r²SCAN+rVV10 gives Cl on S's site beside a vacancy of S across the layer in free-standing monolayer 2H-WS2 a preferred charge state when the Fermi level lies at the middle of the band gap of 0.00 e.
dielectric-dependent range-separated hybrid r²SCAN gives a vacancy of Se beside a vacancy of Se across the layer in free-standing monolayer 2H-MoSe2 a preferred charge state when the Fermi level lies at the middle of the band gap of 0.00 e, a most positive stable charge state of 0.00 e and a most negative thermodynamically stable charge of -1 e.
r²SCAN+rVV10 predicts that Te on Se's site in free-standing monolayer 1T-HfSe2 has a preferred charge state when the Fermi level lies at the middle of the band gap of 0.00 e.
r²SCAN+rVV10 predicts that substitutional Cu on the In site in freestanding InSe monolayer has a preferred charge state when the Fermi level lies at the middle of the band gap of 0.00 e.
DFT-HSE06 predicts that vanadium on Mo's site beside O on S's site in free-standing monolayer 2H-MoS2 has a preferred charge state when the Fermi level lies at the middle of the band gap of -1 e, a most positive stable charge state of 0.00 e and a most negative thermodynamically stable charge of -1 e.
r²SCAN+rVV10 gives a single Pt atom adsorbed on a free-standing β-arsenene monolayer a preferred charge state when the Fermi level lies at the middle of the band gap of 0.00 e.
dielectric-dependent range-separated hybrid r²SCAN predicts that substitutional point defect Bi_B in an unsupported h-BN monolayer has a preferred charge state when the Fermi level lies at the middle of the band gap of 0.00 e, a most positive stable charge state of 0.00 e and a most negative thermodynamically stable charge of -1 e.
rev-vdW-DF2 gives an adatom of Au on free-standing monolayer 1T-ZrS2 a preferred charge state when the Fermi level lies at the middle of the band gap of 1 e.
DFT-HSE06 gives Ti_Mo + H adatom pair in a suspended 2H-MoTe$_2$ monolayer a preferred charge state when the Fermi level lies at the middle of the band gap of -1 e, a most positive stable charge state of 0.00 e and a most negative thermodynamically stable charge of -1 e.
r²SCAN+rVV10 predicts that Cl on S's site in free-standing monolayer 1T-HfS2 has a preferred charge state when the Fermi level lies at the middle of the band gap of 1 e.
rev-vdW-DF2 predicts that C substituting for Te in free-standing monolayer 2H-WTe$_2$ has a preferred charge state when the Fermi level lies at the middle of the band gap of 0.00 e.
dielectric-dependent range-separated hybrid r²SCAN gives an extra H atom on the surface of free-standing puckered monolayer GeS a preferred charge state when the Fermi level lies at the middle of the band gap of 1 e, a most positive stable charge state of 1 e and a most negative thermodynamically stable charge of -1 e.